Simulation summary

Q: What does r²SCAN give for BaCa3Zr4O12 (R-3, No. 148)?
A: The magnetization M is 0.00 μ_B/atom.

Task: estimate the r²SCAN result for Ca2SnGe2 (P4/mbm, No. 127).
Answer: volumetric mass density 4.66 g/cm^3, formation energy with respect to competing phases 19 meV/atom, cohesion energy 3.65 eV atom⁻¹ and density of states at the Fermi level 0.39 per eV per atom

Q: What does GGA-PBEsol give for Mo2TcAl2Si4 (C222, No. 21)?
A: The cell volume per atom is 13.5 Å3/atom.

Task: estimate the GGA-PBEsol result for LaNi4Sn (P-6m2, No. 187).
Answer: volumetric mass density 8.62 g/cm^3 and density of states at the Fermi level 0.53 per eV per atom